First-principles data

Formula & Symmetry & Case & Functional & Remark & Result \\
\hline
diamond cubic silicon & - & pair made of substitutional antimony and substitutional zinc, lowest-energy configuration for each charge state & r2SCAN & - & minimum principal component of the elastic dipole tensor for q = 0 (positive = expansive) 3.4 eV; P2 (q = 0), elastic dipole tensor eigenvalue with P1 ≤ P2 ≤ P3 (positive for expansion) 9.6 eV; largest principal value of the elastic dipole tensor in charge state 0 (positive for lattice expansion) 10.5 eV \\
substitutional boron on an tantalum site in a-Ni50Ta50 & - & avg. over sites & PBEsol on r2SCAN geometries & not checked against measurements; a learned potential made the glass; only 2 sites gave a value & formation energy of the substitutional atom, bulk B and Ta references 0.14 eV \\
freestanding anatase (I41/amd) TiO2 (101) slab with 6 cation layers & - & (2×1) surface supercell, unpassivated, 1 Ta_Ti + 1 N_O per 39 Å², dopants in the central layers & r2SCAN+rVV10 & not checked against measurements & average change in bond vectors upon doping, cation layer 1 counted inward from the surface, mean over both sides 0.01 Å; average change in bond vectors upon doping, cation layer 2 counted inward from the surface, mean over both sides 0.02 Å; average change in bond vectors upon doping, cation layer 3 counted inward from the surface, mean over both sides 0.06 Å \\
Ge(100)(2×1) with two H atoms per dimer (one on each Ge) & - & etch step (*Ge)Ge(OH)3 + HF(g) → *GeH + GeF(OH)3(g) (HF breaking the last Ge-Ge back bond; once the site has reacted with 2 H2O), 1.28 nm² slab model & r2SCAN+rVV10 & its k-points omit Γ, so the gap may be too wide & theoretical energy gap Eg of the thin slab with its surface states prior to the reaction 1.49 eV; theoretical electronic band gap of the thin slab in the transition structure, with surface states included 1.48 eV \\
Mg-V co-doped h-BN-like AlN (25% Mg, 12.5% V of cation sites), constrained to be planar & - & stress-free, Al30Mg12V6N48 SQS supercell, one configuration & r2SCAN+rVV10 & - & average Bader charge of Al 2.52 e; average Bader charge of V 2.01 e; average Bader charge of Mg 1.71 e; average Bader charge of N -2.25 e \\
B1 lead(II) sulfide & - & chlorine incorporated on the sulfur sublattice, at the chemical-potential limit giving the lowest formation energy, Δμ(Cl) = -2.19 eV, Δμ(S) = -1.34 eV (elemental references) & r2SCAN+rVV10 with HSE06 band edges + a hydrogenic model with r2SCAN's band mass & not checked against measurements & formation energy at the VBM for charge state 0 0.40 eV \\
a-Si3N4 (NH2 areal density = 4.3 nm⁻², NH areal density = 4.3 nm⁻²) & - & etch step (*N)3Si(OH) + H2O(g) + H2O(g) → (*N)2Si(OH)2 + *NH + H2O(g) (H2O breaking the Si-N back bond, with a second H2O as the proton's relay), 1.16 nm² slab cell, reaction at the Si with starting bonds of 1.65 Å to O and 1.73, 1.78 and 1.79 Å to N, of which the 1.78 Å one is cleaved & RPBE//r2SCAN+rVV10 & not checked against measurements; a better way to the gas may need less; its edge-sharing tetrahedra may be unusually reactive; one patch of a glass that a learned potential made; one site of one small amorphous model; the surface is metastable, as it has a lower form & energy required to desorb the volatile reaction product 0.20 eV \\
cuprite copper(I) oxide & - & pair made of nitrogen incorporated on the oxygen sublattice and a vacant oxygen site, charge -1, Cs but nearly C3v symmetry, atom: the defect's N, with 4 Cu as neighbours & r2SCAN & the structure may be metastable in r2SCAN & on-site force constant along the stiffest axis (all other atoms fixed) 22.5 eV/Å²; self-force constant along the middle principal axis with the rest of the lattice frozen 21.3 eV/Å²; on-site force constant along the softest direction (all other atoms fixed) 20.6 eV/Å² \\
a shorted capacitor of wurtzite Al0.67Sc0.33N (0001) between Ti-ended TiN(111) electrodes & - & 8 cation planes thick, ordered alloy with zigzag chains of the rarer cation, rock-salt TiN strained to fit the film, abrupt single-domain model, with Nb in place of the metal of the electrode's first plane at its top interface & r2SCAN+rVV10 & not checked against measurements; the electrode is strained by up to 5.6%; such voltages were far off in lab checks, mostly with the wrong sign & built-in potential Vbi (n-type Schottky barrier at the top electrode minus that at the bottom, at D = 0) -0.04 V \\
Si2N2O & Cmc21 & vanadium (V, which isn't a vacancy) on Si's site, charge +1, atom: N with 2 Si at 1.76 Å and 1 V at 1.77 Å, 1.8 Å from the defect & HSE06 ΔSCF on r2SCAN geometries & such values missed their lab check & ΔEB(N 1s) relative to the perfect crystal 0.96 eV \\
amorphous In-Zn oxide (In:Zn = 1:1) & - & O atom (bonded to 1 In and 3 Zn; 3.59 Å from the defect) at an O vacancy (charge +2; the missing O was bonded to 1 In and 2 Zn; nearest metals Zn at 2.0 Å, Zn at 2.1 Å, In at 2.2 Å, Zn at 3.4 Å and Zn at 3.6 Å) & r2SCAN & not checked against measurements; a learned potential made the glass; without the cell's charged background, about 0.2 eV higher per unit of positive charge; with the core hole its sign may differ & O 1s BE shift (initial state only) vs. mean O BE of the defect-free film -0.22 eV; defect-induced initial-state shift in the O 1s binding energy of the same atom 0.19 eV \\
Ca-Hf co-doped h-BN-like GaN (16.7% Ca, 16.7% Hf of cation sites), constrained to be planar & - & in-plane lattice fixed to that of wurtzite (0001) at +2% biaxial strain, one Ga32Ca8Hf8N48 special quasirandom structure & PBEsol & not checked against measurements & energy relative to the wurtzite film 231.4 meV per formula unit \\
4H-silicon carbide & #186 & pair made of oxygen incorporated on the carbon sublattice and oxygen incorporated on the carbon sublattice, 4H polytype, charge -1, C1 symmetry, further mode above the host's phonon bands: the only one, largest on a C with 4 Si as neighbours & r2SCAN & - & harmonic vibrational wavenumber 995 cm-1 \\
polar orthorhombic (Pca21) ZrO2 & - & clamped to the polar phase's (011) plane at -2% biaxial strain, in its own lowest orientation & HSE06 on r2SCAN+rVV10 geometries & not checked against measurements & theoretical bandgap 5.58 eV \\
AlTa2C & #194 & V_Ta–F complex, F coordinated by 3 Al and 1 Ta, vacancy formation energy included, F from HF releasing H2, removed Ta referenced to elemental Ta & r2SCAN & not checked against measurements & solution energy E_sol excluding zero-point energy 2.84 eV; solution energy E_sol including zero-point energy 2.77 eV \\
hydroxylated bixbyite In2O3(111), with 3.4 bridging OH per nm² & - & reaction OH* + H2S → SH* + H2O (surface group's replacement), 1.78 nm² cell & r2SCAN+rVV10 & not checked against measurements; the product isn't quite the equation's & energy change on going from the separated reactants to the separated products -0.60 eV; energy change from separated reactants to products still adsorbed on the surface -1.07 eV; energy needed to release the adsorbed product into the gas phase 0.47 eV \\